Relaxed structures from a DFT study of these cases:
- an O vacancy with added NH near the interface of orthorhombic Hf0.5Zr0.5O2(100) on amorphous Al2O3
- an O vacancy near the interface of orthorhombic Hf0.5Zr0.5O2(100) on amorphous Al2O3

They can include metastable forms and reference structures, such as a clean host or a free molecule. Learned potentials proposed many of the starting structures, and made any amorphous part.

A periodic cell (Al54HHf25NO180Zr25), relaxed in r2SCAN:
286
Lattice="11.3069 0 0 0.0483 11.343 0 0 0 24.4208" pbc="T T T"
O 7.109 3.955 0.032
O 6.192 1.593 0.077
O 3.622 8.182 0.114
O 7.526 8.69 0.113
O 4.484 10.779 0.093
O 1.38 3.402 0.156
O 4.692 4.48 0.215
O 8.616 6.117 0.151
O 10.082 10.079 0.386
O 8.989 2.175 0.505
O 11.123 6.446 0.513
O 1.805 10.982 0.534
Zr 6.422 11.096 0.932
Zr 4.138 6.385 1.05
Zr 1.905 1.645 1.134
Zr 8.862 4.249 1.14
Zr 11.098 8.315 1.232
Hf 1.071 5.064 1.413
Hf 9.873 0.613 1.548
Hf 5.536 3.039 1.451
Hf 7.545 7.211 1.5
Hf 3.249 9.733 1.458
O 3.783 1.818 1.797
O 8.165 10.943 1.965
O 10.648 4.036 2.067
O 1.547 8.594 2.066
O 5.925 6.162 2.22
O 9.435 7.918 2.417
O 0.411 1.134 2.499
O 2.791 5.637 2.526
O 5.087 10.21 2.469
O 7.304 3.409 2.553
O 6.063 1.213 2.691
O 3.863 7.996 2.73
O 1.628 3.392 2.776
O 8.364 5.668 2.789
O 10.572 10.267 2.863
O 0.367 6.406 3.095
O 7.089 8.533 3.107
O 2.642 10.934 3.126
O 9.388 1.756 3.218
O 4.868 3.933 3.212
Zr 4.346 0.643 3.718
Zr 8.796 9.659 3.706
Zr 11.14 2.892 3.78
Zr 2.109 7.431 3.787
Zr 6.582 5.13 3.86
Hf 7.551 1.843 4.067
Hf 3.063 4.087 4.107
Hf 9.873 6.372 4.069
Hf 5.32 8.658 4.084
Hf 0.8 10.897 4.1
O 3.163 2.021 4.621
O 0.934 8.858 4.646
O 7.705 11.114 4.622
O 9.988 4.338 4.653
O 5.428 6.614 4.69
O 0.137 1.278 5.135
O 2.401 5.825 5.13
O 9.205 8.098 5.093
O 4.68 10.393 5.124
O 6.929 3.532 5.182
O 5.792 1.306 5.362
O 1.299 3.555 5.4
O 8.081 5.838 5.38
O 3.546 8.13 5.381
O 10.358 10.371 5.438
O 8.828 2.018 5.828
O 4.336 4.293 5.837
O 11.114 6.566 5.81
O 6.611 8.849 5.811
O 2.077 11.079 5.842
Zr 1.94 1.789 6.406
Zr 8.734 4.087 6.409
Zr 4.22 6.369 6.407
Zr 10.999 8.63 6.405
Zr 6.5 10.906 6.387
Hf 9.969 0.615 6.727
Hf 5.483 2.878 6.738
Hf 0.955 5.149 6.722
Hf 7.755 7.424 6.714
Hf 3.256 9.698 6.744
O 6.075 6.26 7.248
O 3.779 1.706 7.291
O 10.575 3.979 7.287
O 1.531 8.579 7.291
O 8.309 10.809 7.307
O 0.447 1.104 7.747
O 2.725 5.659 7.715
O 7.248 3.413 7.762
O 9.511 7.953 7.774
O 5.047 10.198 7.807
O 6.142 1.15 8.023
O 1.602 3.389 8.043
O 8.446 5.673 7.992
O 3.898 7.957 8.005
O 10.635 10.2 8.047
O 9.383 1.773 8.479
O 4.887 3.974 8.488
O 0.358 6.29 8.453
O 7.155 8.503 8.48
O 2.679 10.793 8.512
Zr 4.389 0.575 9.047
Zr 11.09 2.883 9.042
Zr 6.617 5.174 9.024
Zr 2.117 7.379 9.006
Zr 8.831 9.709 9.094
Hf 0.815 10.817 9.299
Hf 7.577 1.87 9.399
Hf 3.089 3.999 9.36
Hf 9.858 6.411 9.361
Hf 5.371 8.577 9.423
O 5.332 6.534 9.823
O 3.161 1.948 9.914
O 0.916 8.796 9.905
O 10.055 4.392 9.982
O 7.71 11.176 9.964
O 2.413 5.719 10.244
O 0.139 1.197 10.313
O 6.999 3.601 10.343
O 9.288 8.13 10.454
O 4.724 10.332 10.521
O 8.038 5.926 10.561
O 5.721 1.351 10.708
O 1.292 3.469 10.707
O 3.496 8.069 10.678
O 10.343 10.431 10.672
O 8.864 2.052 11.134
O 6.751 8.873 11.065
O 4.315 4.205 11.225
O 11.118 6.629 11.192
O 2.043 10.894 11.213
Zr 1.863 1.549 11.514
Zr 4.082 6.264 11.631
Zr 11.069 8.727 11.635
Zr 8.604 4.204 11.659
Zr 6.514 10.868 11.718
Hf 0.805 5.054 11.875
Hf 9.997 0.711 12.073
Hf 7.86 7.438 12.068
Hf 3.402 9.558 12.137
Hf 5.317 2.731 12.234
O 5.883 6.742 12.357
O 10.471 4.119 12.616
O 8.473 10.727 12.645
O 3.406 1.893 12.744
O 2.335 5.939 12.743
O 1.452 8.589 12.843
O 0.37 1.627 12.929
O 7.062 3.423 12.95
O 8.38 5.674 13.104
O 6.166 0.936 13.211
O 9.701 8.147 13.193
O 5.187 9.879 13.198
O 10.944 10.385 13.325
O 3.789 7.724 13.418
O 9.388 2.041 13.869
Al 10.946 2.998 13.935
O 1.363 3.848 13.894
O 2.856 10.461 13.917
Al 5.533 7.571 13.994
Al 9.294 9.846 14.012
O 4.387 3.69 14.12
Al 2.103 7.154 14.08
N 7.358 7.86 14.094
Al 2.854 2.83 14.152
Al 1.205 9.908 14.263
Al 7.892 2.829 14.369
O 0.337 6.386 14.483
Al 7.653 5.945 14.744
Al 6.535 0.309 14.813
O 5.812 5.923 14.818
Al 10.199 7.356 14.799
H 7.568 8.569 14.779
Al 4.259 9.964 14.981
Al 4.416 5.011 15.244
O 8.015 10.571 15.19
O 1.66 8.418 15.334
O 8.033 4.243 15.412
Al 0.977 4.954 15.41
O 2.753 5.758 15.362
O 7.043 1.82 15.489
O 5.185 8.466 15.517
O 10.189 9.04 15.499
O 2.367 2.092 15.565
O 10.793 3.901 15.566
O 0.815 10.977 15.697
O 9.042 6.535 15.838
O 5.21 11.261 15.801
Al 1.725 0.89 16.539
O 3.273 9.998 16.519
Al 9.34 4.097 16.614
Al 11.113 9.969 16.704
Al 8.295 10.304 16.938
O 4.42 4.8 17.001
Al 6.104 8.139 17.003
Al 2.307 8.653 16.979
Al 7.372 1.995 17.182
O 9.115 2.387 17.224
O 1.172 5.216 17.244
O 7.862 8.64 17.289
O 6.655 6.457 17.398
Al 2.929 5.637 17.514
O 9.878 10.923 17.491
Al 4.41 11.016 17.485
O 7.376 0.291 17.741
Al 8.583 6.892 17.701
O 0.534 1.405 17.762
O 3.143 7.361 17.785
O 2.856 0.658 17.881
O 6.477 3.205 17.922
Al 5.961 4.845 17.892
O 0.823 9.171 17.888
O 5.353 9.414 17.937
O 8.978 5.087 18.037
Al 10.163 1.28 18.132
O 10.361 7.163 18.293
Al 0.229 5.844 18.619
O 5.121 0.318 18.983
Al 1.693 1.086 19.197
O 3.126 5.338 19.332
Al 0.091 8.326 19.35
Al 6.932 0.092 19.462
O 1.245 6.974 19.515
Al 5.008 9.21 19.621
O 10.178 2.076 19.748
O 5.89 4.951 19.658
O 7.987 6.846 19.711
O 1.679 2.832 19.772
O 10.858 4.714 19.789
Al 3.081 7.227 19.788
O 5.003 7.474 19.878
O 3.235 9.194 19.85
Al 9.048 5.126 19.963
O 0.568 11.197 20.013
O 8.731 0.136 20.121
O 9.864 8.916 20.147
O 4.46 2.839 20.314
O 8.135 3.686 20.333
Al 3.056 3.872 20.263
Al 6.326 6.465 20.341
Al 4.5 1.084 20.435
O 6.798 1.628 20.36
Al 0.068 3.168 20.407
Al 6.283 3.382 20.443
O 6.419 10.008 20.35
O 2.817 0.537 20.519
Al 8.588 1.948 20.648
Al 10.261 10.612 20.67
Al 2.078 10.243 20.76
O 0.859 8.927 20.993
Al 8.918 7.715 21.135
O 9.32 6.004 21.558
O 3.059 7.162 21.818
O 5.037 0.303 21.97
O 2.513 4.286 21.95
O 7.756 8.725 22.043
O 0.196 2.735 22.118
O 6.44 6.261 22.077
Al 6.352 10.295 22.101
O 6.21 3.53 22.263
O 8.723 2.056 22.417
O 0.469 6.351 22.444
Al 0.282 8.111 22.425
O 2.799 10.099 22.43
O 10.321 10.568 22.422
Al 2.13 5.896 22.647
O 5.311 8.899 22.559
Al 3.608 8.554 22.807
Al 1.776 2.967 22.91
O 9.874 7.989 22.908
Al 3.664 0.149 23.094
Al 6.602 7.783 23.114
Al 10.057 6 23.288
O 2.728 1.594 23.386
Al 7.254 2.496 23.362
Al 10.172 2.461 23.429
Al 6.048 4.985 23.396
Al 8.861 9.588 23.412
O 7.448 10.877 23.394
O 10.031 4.222 23.767
O 0.825 8.933 23.847
Al 0.259 10.678 23.829
O 11.148 1.097 24.24
O 5.915 6.686 24.327
O 2.413 5.836 24.379

A periodic cell (Al54HHf25NO180Zr25, charge +1, net moment 1 μB), relaxed in r2SCAN:
286
Lattice="11.3069 0 0 0.0483 11.343 0 0 0 24.4208" pbc="T T T"
O 7.106 3.951 0.04
O 6.191 1.587 0.08
O 3.621 8.178 0.113
O 7.527 8.685 0.109
O 4.486 10.771 0.091
O 1.384 3.396 0.162
O 4.689 4.474 0.214
O 8.616 6.113 0.152
O 10.079 10.077 0.382
O 8.977 2.17 0.497
O 11.123 6.443 0.513
O 1.804 10.978 0.534
Zr 6.419 11.09 0.928
Zr 4.136 6.379 1.045
Zr 1.902 1.637 1.136
Zr 8.86 4.248 1.139
Zr 11.093 8.313 1.228
Hf 5.533 3.035 1.449
Hf 1.07 5.059 1.409
Hf 9.867 0.611 1.545
Hf 7.541 7.209 1.497
Hf 3.245 9.729 1.455
O 3.78 1.812 1.803
O 8.161 10.938 1.967
O 10.643 4.034 2.068
O 1.54 8.595 2.067
O 5.919 6.163 2.22
O 9.43 7.917 2.418
O 0.404 1.133 2.501
O 2.784 5.636 2.525
O 5.08 10.21 2.471
O 7.298 3.408 2.556
O 6.06 1.21 2.693
O 3.855 7.995 2.731
O 1.622 3.389 2.779
O 8.359 5.667 2.791
O 10.566 10.267 2.862
O 0.36 6.404 3.098
O 7.081 8.532 3.107
O 2.634 10.934 3.126
O 9.381 1.756 3.217
O 4.863 3.932 3.213
Zr 4.338 0.644 3.71
Zr 8.787 9.66 3.699
Zr 11.131 2.893 3.776
Zr 2.1 7.431 3.781
Zr 6.575 5.129 3.855
Hf 7.543 1.845 4.062
Hf 3.056 4.087 4.102
Hf 9.866 6.375 4.066
Hf 5.311 8.66 4.079
Hf 0.792 10.898 4.095
O 3.155 2.021 4.627
O 7.699 11.115 4.626
O 9.982 4.341 4.659
O 5.42 6.616 4.691
O 0.926 8.86 4.651
O 0.13 1.28 5.137
O 2.393 5.825 5.129
O 9.196 8.1 5.095
O 4.671 10.394 5.127
O 6.92 3.533 5.184
O 5.782 1.308 5.362
O 1.287 3.557 5.403
O 8.072 5.84 5.385
O 3.534 8.133 5.383
O 10.347 10.375 5.438
O 8.822 2.025 5.83
O 4.325 4.295 5.84
O 11.106 6.571 5.816
O 6.601 8.852 5.814
O 2.066 11.082 5.846
Zr 1.929 1.791 6.399
Zr 8.725 4.089 6.403
Zr 4.209 6.371 6.396
Zr 10.988 8.635 6.396
Zr 6.491 10.908 6.378
Hf 9.962 0.619 6.721
Hf 5.473 2.878 6.728
Hf 0.947 5.151 6.713
Hf 7.747 7.428 6.708
Hf 3.247 9.703 6.737
O 3.768 1.711 7.296
O 10.561 3.996 7.3
O 6.062 6.269 7.251
O 1.518 8.589 7.304
O 8.298 10.817 7.313
O 2.71 5.668 7.715
O 0.435 1.111 7.752
O 7.233 3.42 7.764
O 9.499 7.959 7.776
O 5.036 10.203 7.811
O 6.133 1.157 8.027
O 1.589 3.394 8.043
O 8.43 5.679 8.006
O 3.889 7.963 8.008
O 10.624 10.205 8.049
O 9.372 1.786 8.481
O 4.874 3.983 8.488
O 0.351 6.297 8.465
O 7.144 8.512 8.486
O 2.669 10.796 8.518
Zr 4.376 0.587 9.039
Zr 11.073 2.894 9.039
Zr 6.59 5.178 9.009
Zr 2.105 7.39 8.997
Zr 8.817 9.723 9.084
Hf 3.071 4.007 9.346
Hf 9.853 6.416 9.347
Hf 0.802 10.824 9.294
Hf 7.565 1.891 9.392
Hf 5.353 8.592 9.406
O 5.324 6.547 9.83
O 3.155 1.965 9.917
O 0.894 8.799 9.928
O 10.042 4.409 10.002
O 7.715 11.201 9.973
O 2.408 5.728 10.24
O 0.129 1.2 10.314
O 6.993 3.621 10.351
O 9.271 8.133 10.454
O 4.719 10.341 10.526
O 8.018 5.946 10.574
O 5.714 1.367 10.71
O 1.272 3.481 10.707
O 3.479 8.077 10.68
O 10.328 10.432 10.675
O 8.862 2.085 11.137
O 6.764 8.905 11.062
O 4.314 4.221 11.23
O 11.077 6.641 11.228
O 2.042 10.906 11.212
Zr 1.858 1.563 11.507
Zr 4.048 6.263 11.614
Zr 11.05 8.729 11.634
Zr 8.585 4.217 11.673
Zr 6.517 10.893 11.707
Hf 0.772 5.053 11.883
Hf 7.836 7.432 11.989
Hf 9.993 0.733 12.053
Hf 3.387 9.572 12.116
Hf 5.31 2.739 12.24
O 5.868 6.819 12.341
O 10.429 4.14 12.647
O 3.396 1.906 12.746
O 2.309 5.957 12.723
O 8.473 10.774 12.664
O 1.435 8.593 12.842
O 0.365 1.64 12.922
O 7.065 3.423 12.965
O 8.312 5.737 13.131
O 6.14 0.932 13.217
O 9.556 8.187 13.248
O 5.202 9.832 13.19
O 10.959 10.386 13.318
O 3.757 7.724 13.452
O 9.394 2.028 13.876
Al 10.942 2.998 13.938
O 1.347 3.868 13.861
Al 5.477 7.553 13.943
O 2.872 10.464 13.905
Al 9.331 9.919 14.027
Al 2.843 2.859 14.141
O 4.386 3.705 14.109
Al 2.074 7.152 14.078
N 7.377 7.864 14.23
Al 1.222 9.911 14.263
Al 7.905 2.819 14.375
O 0.319 6.389 14.477
Al 6.547 0.31 14.814
O 5.806 5.939 14.785
Al 7.654 5.906 14.815
Al 10.203 7.379 14.83
H 7.599 8.666 14.806
Al 4.299 9.968 14.937
Al 4.409 5.02 15.238
O 8.02 10.552 15.2
O 2.744 5.754 15.338
O 1.634 8.416 15.333
O 8.052 4.226 15.431
Al 0.977 4.952 15.412
O 7.063 1.809 15.49
O 5.369 8.496 15.461
O 10.21 9.068 15.506
O 2.34 2.173 15.578
O 10.804 3.887 15.572
O 0.849 10.99 15.694
O 5.212 11.267 15.784
O 9.059 6.534 15.852
Al 1.709 0.943 16.526
O 3.353 9.895 16.479
Al 9.363 4.064 16.639
Al 11.153 9.98 16.713
O 4.431 4.805 16.989
Al 6.17 8.123 17.021
Al 2.315 8.622 16.973
Al 8.329 10.291 16.954
Al 7.381 1.976 17.188
O 9.125 2.365 17.24
O 1.183 5.205 17.245
O 7.909 8.626 17.311
O 6.691 6.427 17.363
Al 2.937 5.614 17.537
O 9.906 10.921 17.495
Al 4.42 10.98 17.464
O 7.386 0.271 17.732
Al 8.621 6.876 17.727
O 2.843 0.594 17.834
O 0.537 1.422 17.767
O 3.163 7.336 17.773
O 6.483 3.196 17.9
Al 5.969 4.831 17.891
O 0.852 9.166 17.891
O 5.385 9.386 17.927
O 9.014 5.072 18.045
Al 10.172 1.266 18.163
O 10.389 7.155 18.294
Al 0.247 5.831 18.628
O 5.124 0.3 18.96
Al 1.707 1.065 19.183
O 3.142 5.32 19.339
Al 0.113 8.318 19.354
Al 6.941 0.079 19.453
O 1.269 6.965 19.512
Al 5.024 9.195 19.615
O 5.905 4.939 19.653
O 8.002 6.833 19.701
O 10.192 2.074 19.766
O 1.699 2.812 19.771
O 10.88 4.705 19.803
Al 3.1 7.214 19.797
O 3.251 9.177 19.841
O 5.023 7.457 19.867
Al 9.069 5.107 19.977
O 0.577 11.184 19.998
O 8.749 0.132 20.095
O 9.878 8.905 20.144
O 6.804 1.614 20.348
O 4.475 2.825 20.312
O 8.141 3.674 20.331
Al 3.069 3.853 20.272
Al 6.343 6.45 20.345
O 6.428 10.001 20.345
Al 4.518 1.068 20.423
Al 0.092 3.156 20.416
O 2.836 0.517 20.49
Al 6.292 3.371 20.455
Al 8.596 1.938 20.65
Al 10.272 10.602 20.665
Al 2.094 10.23 20.752
O 0.874 8.918 20.992
Al 8.929 7.709 21.137
O 9.325 5.997 21.56
O 3.072 7.152 21.815
O 5.043 0.293 21.963
O 2.521 4.279 21.952
O 7.761 8.717 22.037
O 0.209 2.729 22.126
O 6.451 6.249 22.078
Al 6.357 10.286 22.098
O 6.223 3.518 22.269
O 8.73 2.046 22.415
O 0.475 6.348 22.442
Al 0.288 8.109 22.426
O 2.808 10.094 22.422
O 10.327 10.565 22.417
Al 2.135 5.891 22.644
O 5.316 8.89 22.554
Al 3.615 8.548 22.805
Al 1.787 2.963 22.918
O 9.879 7.985 22.906
Al 3.672 0.144 23.09
Al 6.607 7.775 23.111
Al 10.062 5.996 23.29
O 2.734 1.586 23.386
Al 7.271 2.486 23.377
Al 10.178 2.457 23.427
Al 6.05 4.976 23.397
Al 8.862 9.584 23.409
O 7.451 10.872 23.39
O 10.033 4.217 23.769
O 0.827 8.932 23.848
Al 0.259 10.676 23.828
O 11.146 1.094 24.245
O 5.914 6.679 24.325
O 2.411 5.831 24.377

A periodic cell (Al54HHf25NO180Zr25, charge +2), relaxed in r2SCAN:
286
Lattice="11.3069 0 0 0.0483 11.343 0 0 0 24.4208" pbc="T T T"
O 7.106 3.943 0.05
O 6.193 1.576 0.082
O 3.628 8.17 0.11
O 7.537 8.672 0.102
O 4.494 10.755 0.086
O 1.398 3.384 0.165
O 4.691 4.463 0.208
O 8.624 6.104 0.156
O 10.081 10.072 0.378
O 8.957 2.159 0.477
O 11.129 6.437 0.509
O 1.807 10.973 0.532
Zr 6.418 11.082 0.925
Zr 4.138 6.369 1.038
Zr 1.901 1.623 1.139
Zr 8.859 4.244 1.138
Zr 11.091 8.307 1.225
Hf 5.532 3.026 1.446
Hf 1.073 5.05 1.403
Hf 3.243 9.72 1.45
Hf 9.862 0.606 1.541
Hf 7.54 7.203 1.494
O 3.779 1.803 1.806
O 8.159 10.929 1.966
O 10.642 4.026 2.065
O 1.534 8.594 2.067
O 5.913 6.164 2.221
O 9.426 7.914 2.419
O 0.396 1.13 2.502
O 2.779 5.634 2.522
O 5.072 10.208 2.473
O 7.292 3.406 2.56
O 6.058 1.204 2.693
O 3.848 7.992 2.732
O 1.617 3.385 2.781
O 8.353 5.663 2.793
O 10.559 10.265 2.858
O 0.352 6.401 3.098
O 7.074 8.528 3.107
O 2.626 10.934 3.122
O 9.371 1.755 3.211
O 4.856 3.928 3.211
Zr 4.328 0.645 3.703
Zr 8.778 9.661 3.692
Zr 11.121 2.893 3.77
Zr 6.565 5.129 3.85
Zr 2.09 7.43 3.775
Hf 7.534 1.845 4.058
Hf 3.048 4.086 4.096
Hf 9.857 6.378 4.061
Hf 5.302 8.659 4.074
Hf 0.784 10.898 4.087
O 3.144 2.021 4.629
O 7.688 11.115 4.63
O 9.97 4.342 4.661
O 5.41 6.615 4.694
O 0.915 8.86 4.652
O 0.117 1.279 5.136
O 2.38 5.824 5.128
O 9.183 8.101 5.096
O 4.658 10.394 5.128
O 6.907 3.535 5.187
O 5.768 1.311 5.361
O 1.271 3.559 5.402
O 8.058 5.843 5.391
O 3.52 8.132 5.386
O 10.329 10.379 5.433
O 8.81 2.031 5.83
O 4.311 4.299 5.841
O 11.092 6.575 5.819
O 6.586 8.854 5.822
O 2.052 11.084 5.844
Zr 1.912 1.792 6.39
Zr 8.71 4.092 6.396
Zr 4.194 6.372 6.389
Zr 10.97 8.639 6.385
Zr 6.475 10.911 6.37
Hf 9.948 0.623 6.712
Hf 5.46 2.881 6.719
Hf 0.933 5.153 6.702
Hf 7.731 7.432 6.707
Hf 3.233 9.706 6.729
O 3.751 1.722 7.297
O 10.539 4.013 7.306
O 6.043 6.279 7.257
O 1.501 8.592 7.307
O 8.281 10.824 7.319
O 2.69 5.675 7.717
O 0.413 1.119 7.752
O 7.214 3.43 7.77
O 9.48 7.966 7.778
O 5.019 10.21 7.816
O 6.116 1.166 8.028
O 1.562 3.401 8.04
O 8.405 5.688 8.021
O 3.872 7.971 8.018
O 10.608 10.209 8.041
O 9.349 1.797 8.483
O 4.855 3.993 8.487
O 0.333 6.301 8.472
O 7.126 8.522 8.505
O 2.65 10.805 8.51
Zr 4.351 0.601 9.025
Zr 11.04 2.913 9.036
Zr 6.564 5.18 9
Zr 2.077 7.402 8.986
Zr 8.802 9.74 9.07
Hf 3.042 4.014 9.325
Hf 9.838 6.419 9.34
Hf 0.781 10.844 9.278
Hf 7.542 1.916 9.388
Hf 5.331 8.609 9.398
O 5.311 6.56 9.836
O 3.125 1.978 9.907
O 0.865 8.81 9.934
O 10.007 4.421 10.012
O 7.702 11.224 9.982
O 2.387 5.734 10.24
O 0.1 1.215 10.31
O 6.969 3.641 10.37
O 9.243 8.138 10.454
O 4.692 10.352 10.529
O 8.001 5.955 10.604
O 5.69 1.381 10.709
O 1.244 3.502 10.715
O 3.453 8.08 10.693
O 10.293 10.445 10.668
O 8.841 2.127 11.143
O 6.74 8.935 11.104
O 4.298 4.231 11.223
O 11.048 6.657 11.248
O 2.011 10.923 11.174
Zr 1.832 1.585 11.493
Zr 4.032 6.246 11.581
Zr 11.015 8.743 11.62
Zr 8.558 4.236 11.707
Zr 6.505 10.924 11.693
Hf 0.767 5.079 11.896
Hf 9.969 0.761 12.035
Hf 7.816 7.428 11.962
Hf 3.328 9.599 12.068
Hf 5.301 2.752 12.241
O 5.83 6.864 12.341
O 3.382 1.915 12.723
O 10.396 4.199 12.667
O 2.316 6.003 12.722
O 8.449 10.826 12.685
O 1.409 8.615 12.829
O 0.337 1.665 12.911
O 7.048 3.459 12.989
O 6.128 0.951 13.22
O 8.216 5.845 13.222
O 5.14 9.874 13.212
O 9.423 8.231 13.279
O 10.939 10.403 13.297
O 3.716 7.818 13.582
O 1.337 3.885 13.843
O 2.771 10.589 13.822
O 9.374 2.067 13.868
Al 10.924 3.023 13.929
Al 5.402 7.505 13.924
Al 9.338 9.963 14.026
Al 2.822 2.859 14.121
O 4.368 3.695 14.099
Al 2.042 7.178 14.088
Al 1.177 9.933 14.24
Al 7.896 2.855 14.396
O 0.297 6.401 14.463
N 7.087 7.975 14.644
H 7.623 8.821 14.749
Al 6.583 0.323 14.807
O 5.739 5.93 14.782
Al 10.173 7.393 14.817
Al 4.208 10.188 14.782
Al 7.596 5.931 14.943
Al 4.367 4.992 15.245
O 8.033 10.545 15.217
O 2.72 5.753 15.334
O 1.573 8.445 15.326
Al 0.969 4.964 15.417
O 7.087 1.81 15.498
O 8.047 4.239 15.481
O 5.857 8.434 15.455
O 10.209 9.084 15.501
O 2.349 2.182 15.572
O 10.808 3.885 15.569
O 0.854 10.994 15.688
O 5.21 11.303 15.742
O 9.068 6.556 15.874
O 3.496 9.746 16.34
Al 1.695 0.955 16.509
Al 9.389 4.032 16.661
Al 11.195 9.951 16.714
Al 2.349 8.592 16.931
O 4.432 4.778 16.992
Al 8.389 10.263 16.971
Al 7.408 1.947 17.198
Al 6.313 8.064 17.169
O 9.149 2.335 17.251
O 1.195 5.18 17.254
O 6.764 6.348 17.337
O 8.002 8.609 17.427
Al 4.452 10.914 17.419
O 9.957 10.903 17.503
Al 2.944 5.59 17.559
O 7.41 0.234 17.716
O 2.83 0.455 17.769
O 0.565 1.436 17.772
Al 8.72 6.846 17.759
O 3.187 7.312 17.751
O 6.497 3.159 17.904
Al 5.973 4.785 17.897
O 0.915 9.155 17.886
O 5.407 9.338 17.906
O 9.107 5.051 18.064
Al 10.203 1.244 18.184
O 10.455 7.15 18.298
Al 0.277 5.805 18.651
O 5.138 0.257 18.924
Al 1.738 1.024 19.163
O 3.174 5.299 19.348
Al 6.971 0.055 19.439
Al 0.167 8.306 19.359
O 1.313 6.944 19.516
Al 5.047 9.186 19.613
O 5.927 4.914 19.654
O 8.041 6.799 19.697
O 10.222 2.06 19.777
O 1.738 2.776 19.766
O 10.926 4.688 19.842
Al 3.135 7.193 19.804
O 5.079 7.439 19.824
O 3.283 9.146 19.839
Al 9.11 5.075 20.004
O 0.602 11.16 19.982
O 8.78 0.116 20.069
O 9.917 8.881 20.146
O 6.821 1.585 20.331
O 4.503 2.797 20.305
O 8.161 3.649 20.323
Al 3.098 3.827 20.278
Al 6.379 6.421 20.347
O 6.454 9.985 20.334
O 2.876 0.483 20.449
Al 4.557 1.04 20.399
Al 0.135 3.127 20.423
Al 6.315 3.347 20.466
Al 8.619 1.917 20.648
Al 2.126 10.209 20.746
Al 10.299 10.583 20.658
O 0.91 8.902 20.994
Al 8.96 7.694 21.144
O 9.341 5.979 21.574
O 3.11 7.133 21.808
O 5.062 0.272 21.949
O 2.542 4.264 21.949
O 7.777 8.701 22.029
O 0.237 2.711 22.133
O 6.468 6.229 22.077
Al 6.377 10.27 22.091
O 6.254 3.493 22.275
O 8.753 2.027 22.408
O 0.495 6.345 22.439
Al 0.305 8.104 22.429
O 2.831 10.084 22.416
O 10.347 10.556 22.409
O 5.335 8.873 22.539
Al 2.153 5.88 22.635
Al 3.635 8.537 22.802
Al 1.812 2.954 22.925
O 9.894 7.977 22.905
Al 3.694 0.136 23.083
Al 6.622 7.757 23.107
Al 10.08 5.986 23.298
O 2.752 1.572 23.383
Al 10.195 2.449 23.421
Al 7.31 2.466 23.402
Al 6.059 4.956 23.395
Al 8.871 9.575 23.407
O 7.464 10.862 23.386
O 10.045 4.206 23.773
Al 0.266 10.671 23.828
O 0.836 8.928 23.851
O 11.147 1.089 24.253
O 5.92 6.667 24.32
O 2.416 5.82 24.371
